## Si vacancy at the Pd-terminated Pd$_{2}$Si(10$\bar{1}$1) surface (Fe$_{2}$P structure), ideal surface with the energetically preferred termination
r²SCAN results
remark: not checked against measurements; a lower form of the defect may exist; the crystal distorts easily, so it may depend on the cell
effective formation energy with chemical potentials set by the stoichiometric bulk crystal at 300 °C: 0.53 eV

## Al$_{3}$Ni$_{5}$ [Cmmm, orthorhombic], Al$_{i}$ defect, with b the longer of the a and b axes
RPBE results
remark: not checked against measurements; its lowest form is Al on Ni's site plus Ni interstitial
effective energy of formation of the defect at 300 °C, stoichiometric crystal: 3.60 eV
E$_{bind}$ (Al on Ni's site and Ni interstitial, > 0 is attractive): 0.16 eV

## Si$_{2}$Ti [Fddd, orthorhombic], Ti$_{i}$ defect, cell axes in order of increasing length a, b, c
r²SCAN results
remark: not checked against measurements
effective energy of formation of the defect at 300 °C, stoichiometric crystal: 3.80 eV

## the Ta vacancy on Si/Ta-terminated CuAl2-type Ta2Si(101), ideal cut, lowest-energy termination
r²SCAN results
remark: not checked against measurements; uses lower magnetic states in which it wasn't relaxed; this ideal face wouldn't be stable in equilibrium
effective formation energy with chemical potentials set by the stoichiometric bulk crystal at 300 °C: 0.10 eV

## Si adatom on the C49 ZrSi$_{2}$(001) slab ending in a mixed Si–Zr layer, bulk-terminated surface
GGA-PBEsol results
remark: not checked against measurements; this ideal face wouldn't be stable in equilibrium
effective formation energy with chemical potentials set by the stoichiometric bulk crystal at 300 °C: -0.66 eV

## RuSi [Pm$\bar{3}$m, cubic], V_Ru-V_Si divacancy
GGA-PBEsol results
remark: the same calculation in r2SCAN missed its lab check on diffusion in compounds
effective energy of formation of the defect at 300 °C, stoichiometric crystal: 1.91 eV

## Pt vacancy on Al/Pt-terminated fluorite PtAl2(110), bulk-terminated surface
r²SCAN results
remark: not checked against measurements; this ideal face wouldn't be stable in equilibrium
effective formation energy with chemical potentials set by the stoichiometric bulk crystal at 300 °C: 0.99 eV

## Al$_{3}$Cu$_{2}$ [P$\bar{3}$m1, trigonal], Cu$_{i}$ defect
r²SCAN results
remark: not checked against measurements
effective energy of formation of the defect at 300 °C, stoichiometric crystal: 0.41 eV

## Al atom adsorbed on the Al termination of Os$_{2}$Al$_{3}$-type Ru$_{2}$Al$_{3}$(101), ideal surface with the energetically preferred termination
RPBE results
remark: not checked against measurements; this ideal face wouldn't be stable in equilibrium; uses lower magnetic states in which it wasn't relaxed
effective formation energy with chemical potentials set by the stoichiometric bulk crystal at 300 °C: -0.23 eV

## adsorbed Si atom on Si/Y-terminated YSi(001) (CrB structure), bulk-terminated surface
RPBE results
remark: not checked against measurements; this ideal face wouldn't be stable in equilibrium
effective formation energy with chemical potentials set by the stoichiometric bulk crystal at 300 °C: -0.11 eV

## Al$_{2}$Au [Fm$\bar{3}$m, cubic], V$_{Al}$ defect
r²SCAN results
remark: this method missed its lab check on diffusion in compounds
effective energy of formation of the defect at 300 °C, stoichiometric crystal: 1.56 eV

## Si adatom on the B20-type RhSi(110) surface terminated by Si atoms, ideal surface with the energetically preferred termination
RPBE results
remark: not checked against measurements
effective formation energy with chemical potentials set by the stoichiometric bulk crystal at 300 °C: 0.65 eV

## Al$_{3}$Ni [Pnma, orthorhombic], Al_Ni–V_Ni defect complex
r²SCAN results
remark: this method missed its lab check on diffusion in compounds
effective energy of formation of the defect at 300 °C, stoichiometric crystal: 2.69 eV

## Cu vacancy on Al-terminated θ-CuAl2(001), ideal surface with the energetically preferred termination
GGA-PBEsol results
remark: not checked against measurements; its lowest form is Al vacancy plus Al on Cu's site
effective formation energy with chemical potentials set by the stoichiometric bulk crystal at 300 °C: 0.90 eV

## aluminum vacancy at the aluminum/scandium-terminated (100) face of Al$_{3}$Sc in the L12 structure, ideal surface with the energetically preferred termination
GGA-PBEsol results
remark: not checked against measurements; uses lower magnetic states in which it wasn't relaxed
effective formation energy with chemical potentials set by the stoichiometric bulk crystal at 300 °C: 1.09 eV

## Al vacancy on Al/Mo-terminated A15 Mo3Al(211), ideal surface with the energetically preferred termination
GGA-PBEsol results
remark: not checked against measurements; its lowest form is Mo vacancy plus Mo on Al's site; this ideal face wouldn't be stable in equilibrium
effective formation energy with chemical potentials set by the stoichiometric bulk crystal at 300 °C: 1.60 eV